DFT results

Calculations on SiH2I_ads → SiH2_ads + I_ads on silicon-terminated Mo3Si(110) with optB88-vdW//rev-vdW-DF2 (remark: the same calculation in rev-vdW-DF2 missed its lab check) yield an activation energy from the adsorbed reactant of 0.22 eV.